Calculated properties

Mo2TiHf3N6 (P-62m) by DFT-LDA => density of states within about 0.4 eV of the Fermi level 0.391 states/eV per atom, energy of mixing from HfTiN2 and HfMoN2 in the P-6m2 structure -54.20 meV/atom
CoWSi4 (P4/mmm), neutral cobalt self-interstitial (Co_i), calculated in a cell of 24 atoms by WC => density of states within about 0.4 eV of the Fermi level 0.364 states/eV per atom, net spin moment of the cell 0.001 μB, largest spin moment on one atom 0.000 μB
FeLaO3 (R-3c), cadmium incorporated on the lanthanum sublattice (CdLa), 12.5% Cd substitution by DFT (PBEsol) => density of states within about 0.4 eV of the Fermi level 0.510 states/eV per atom, spin polarisation near the Fermi level -62.32 %, net spin moment of the cell 23.57 μB, largest spin moment on one atom 2.693 μB
TaTiSi4 (F222), scandium incorporated on the tantalum sublattice (ScTa), 25% Sc substitution by rSCAN => density of states within about 0.4 eV of the Fermi level 0.263 states/eV per atom
TiZr2HfN4 (Pmm2), bismuth incorporated on the zirconium sublattice (BiZr) (site 2 of 2), 25% Bi substitution by DFT (PBE) => density of states within about 0.4 eV of the Fermi level 0.397 states/eV per atom
WC-type HfN by MS2 => density of states within about 0.4 eV of the Fermi level 0.618 states/eV per atom
TaWMo (I4mm), neutral H interstitial, 27-atom cell by r2SCAN meta-GGA => density of states within about 0.4 eV of the Fermi level 0.374 states/eV per atom
SrScB4C4 (P4/m), Nb substituting for Sc, 1 in 4 by DFT (PBE) => density of states within about 0.4 eV of the Fermi level 0.106 states/eV per atom